Compound & Case & Functional & Remark & Mean optical dielectric constant \\
\hline
P21/c HfO2 co-doped with 12.5% La on the cation sublattice and 6.25% F on the anion sublattice & fully relaxed, single Hf28La4O60F4 SQS & LDA & not checked against measurements & 4.80 \\
yttrium and vanadium co-doped tetragonal-phase HfO2 (P42/nmc), at 9.38% and 9.38% of cation sites, respectively & fully relaxed, single Hf26Y3V3O64 SQS & r2SCAN+rVV10 & not checked against measurements; the tetragonal cell is distorted, and is tetragonal only on average; the cell is held, and may deform if free & 4.89 \\
tetragonal (P42/nmc) Hf0.5Zr0.5O2 with Sr on 3.12% of the cation sites, compensating vacancies on 1.56% of the O sites and uncompensated vacancies on 3.12% of the O sites & stress-free, one quasi-random Zr16Hf15SrO61 cell & LDA & not checked against measurements; the tetragonal cell is distorted, and is tetragonal only on average & 5.94 \\
ZrO2:Sc,Mo (12.5 and 6.25 cat%, respectively) in the monoclinic P21/c phase & fully relaxed, single Zr26Sc4Mo2O64 SQS & r2SCAN+rVV10 & not checked against measurements & 5.10 \\
monoclinic (P21/c) ZrO2 with Zn on 6.25% of the cation sites and W on 6.25% of the cation sites & stress-free, one quasi-random Zr28Zn2W2O64 cell & HSE06 & not checked against measurements & 4.59 \\
tetragonal (P42/nmc) HfO2 with Ba on 6.25% of the cation sites and compensating vacancies on 3.12% of the O sites & clamped to the polar phase's (001) plane at -2% biaxial strain, in its own lowest orientation, one quasi-random Hf30Ba2O62 cell & LDA & not checked against measurements; the tetragonal cell is distorted, and is tetragonal only on average & 5.11 \\
monoclinic (P21/c) Hf0.75Zr0.25O2 with Y on 12.5% of the cation sites and compensating vacancies on 3.12% of the O sites & stress-free, one quasi-random Hf21Zr7Y4O62 cell & r2SCAN+rVV10 & not checked against measurements & 4.51 \\